Calculated properties

GGA-PBEsol predicts that a vanadium dopant on a W site in W3Ru (space group #223) (substituted fraction x = 1/24) has a density of states within about 0.4 eV of the Fermi level of 0.940 states/eV per atom.
SG4 gives a neutral W monovacancy (16-fold site) in W4Ni9 (space group #166) (52-site supercell) a density of states within about 0.4 eV of the Fermi level of 1.217 states/eV per atom.
GGA-PBEsol gives V7Sn (space group #139) a density of states within about 0.4 eV of the Fermi level of 1.204 states/eV per atom.
r²SCAN gives Zr2PdGe2 (space group C2/m) a density of states within about 0.4 eV of the Fermi level of 0.454 states/eV per atom.
r2SCAN-L predicts that Co3BSn (space group #221) has a density of states within about 0.4 eV of the Fermi level of 0.809 states/eV per atom.
GGA-PBEsol predicts that a Nb dopant on a Ta site (11-fold site) in Ta5Cu4Ge4 (space group #2) (substituted fraction x = 1/10) has a density of states within about 0.4 eV of the Fermi level of 0.305 states/eV per atom.
r2SCAN+SOC gives Y3Au2Al (space group #123) a density of states within about 0.4 eV of the Fermi level of 0.519 states/eV per atom.
r²SCAN predicts that a Pd dopant on a Cu site in Nb4CuSi (space group #124) (substituted fraction x = 1/8) has a density of states within about 0.4 eV of the Fermi level of 0.831 states/eV per atom.
HSE predicts that a vanadium dopant on a Si site in Hf5Si3 (space group #193) (substituted fraction x = 1/12) has a density of states within about 0.4 eV of the Fermi level of 0.416 states/eV per atom.
HSE predicts that a Zr dopant on a Pt site in delafossite PtCoO2 (substituted fraction x = 1/7) has a density of states within about 0.4 eV of the Fermi level of 0.128 states/eV per atom.
r2SCAN+rVV10 gives a Mo dopant on a Ru site in RuO2 (space group #136) (substituted fraction x = 1/8) a density of states within about 0.4 eV of the Fermi level of 0.610 states/eV per atom.
r2SCAN+SOC gives Pt substituting for Ag in Ba5Ag (space group P4/mmm) (1 in 4) a density of states within about 0.4 eV of the Fermi level of 1.310 states/eV per atom.
r²SCAN predicts that a neutral Ge-on-Ru antisite in Ca2RuNiGe2 (space group P-4m2) (24-atom cell) has a density of states within about 0.4 eV of the Fermi level of 0.533 states/eV per atom.
TM predicts that an Au dopant on a Pt site (next to 3 Al and 5 Ru) in Ru3Pt4NiAl4 (space group #8) (substituted fraction x = 1/12) has a density of states within about 0.4 eV of the Fermi level of 0.725 states/eV per atom.
r2SCAN+SOC gives a Cu dopant on an Ag site (next to 10 Ag and 2 Sn) in Ag5Sn (space group #155) (substituted fraction x = 1/20) a density of states within about 0.4 eV of the Fermi level of 0.272 states/eV per atom.
HSE gives a Mg dopant on a Sc site (11-fold site) in Sc4Ir2Au (space group #166) (substituted fraction x = 1/16) a density of states within about 0.4 eV of the Fermi level of 0.471 states/eV per atom.
r2SCAN+SOC gives Y3IrAl3SnGe (space group #143) a density of states within about 0.4 eV of the Fermi level of 0.277 states/eV per atom.
HSE12s gives MnFe3PdNi (space group #6) a density of states within about 0.4 eV of the Fermi level of 0.258 states/eV per atom and a spin polarisation near the Fermi level of -20.21 %.
LDA predicts that ordered FeGe0.5Si0.5 (space group #123) (remark: doubtful: the average over energy may be far from the value at the Fermi level itself, and can even change the other way) has a density of states within about 0.4 eV of the Fermi level of 0.527 states/eV per atom.
SOGGA gives La6NO5 (space group #12) a density of states within about 0.4 eV of the Fermi level of 0.409 states/eV per atom.
GGA-PBEsol gives a neutral Th-on-In antisite in Th2Pd2In (space group #127) (30-site supercell) a density of states within about 0.4 eV of the Fermi level of 0.808 states/eV per atom.
r²SCAN predicts that a neutral Ga-on-Ir antisite in full-Heusler LiIrGa2 (32-site supercell) has a density of states within about 0.4 eV of the Fermi level of 0.320 states/eV per atom.
GGA-PBEsol gives a Pt dopant on a Sn site in Ti3Sn (space group #221) (Pt doping level: 25%) a density of states within about 0.4 eV of the Fermi level of 1.325 states/eV per atom.
LDA predicts that a neutral As vacancy (site 2 of 2) in Y4BiAs2Se (space group P2/m) (32-atom cell) has a density of states within about 0.4 eV of the Fermi level of 0.321 states/eV per atom.
GGA-PBEsol predicts that A15 V3Sb has a density of states within about 0.4 eV of the Fermi level of 0.852 states/eV per atom.
r²SCAN gives a Zr dopant on a Ti site in calcite-type TiBO3 (substituted fraction x = 1/8) (remark: doubtful: the cells may differ in a second way, such as a distortion that only some of them made, so their differences needn't come from the stated change) a density of states within about 0.4 eV of the Fermi level of 0.279 states/eV per atom.
PBEsol+SOC predicts that Sr2Ag6In (space group #164) has a density of states within about 0.4 eV of the Fermi level of 0.425 states/eV per atom.
r²SCAN predicts that Al4Te3S (space group Pm-3m) has a density of states within about 0.4 eV of the Fermi level of 0.346 states/eV per atom.
HISS gives a Zr dopant on a La site in LaIrAl3 (space group #107) (substituted fraction x = 1/5) a density of states within about 0.4 eV of the Fermi level of 0.427 states/eV per atom.
GGA-PBEsol gives a neutral Mg-on-Y antisite (14-fold site) in Mg2Y3Ag (space group #123) (24-site supercell) a density of states within about 0.4 eV of the Fermi level of 0.912 states/eV per atom.
LDA gives a neutral Al-on-Mn antisite in Mn2AgAl3 (space group P4/mmm) (24-atom cell) a density of states within about 0.4 eV of the Fermi level of 0.478 states/eV per atom, a spin polarisation near the Fermi level of -20.19 %, a net spin moment of the cell of 16.65 μB and a largest spin moment on one atom of 2.626 μB.
HSE03 predicts that an Al dopant on a Sn site (site 1 of 3) in ordered Sn0.3Ge0.6Si0.1 (space group #8) (substituted fraction x = 1/9) has a density of states within about 0.4 eV of the Fermi level of 0.143 states/eV per atom.